Simulation summary

Ta5C4H [I4/m], (130) surface
functional: r²SCAN
E_surf: 1.90 J m-2

cubic Cl2 In1 Tl1 [No. 225], ion: Cl, by: vacancy, directions: 3
functional: r2SCAN+rVV10 (on a learned potential's structures, which DFT didn't relax again where its forces were small, with any size correction from that potential's own relaxations)
3D percolation barrier for vacancy-mediated Cl migration: 0.20 eV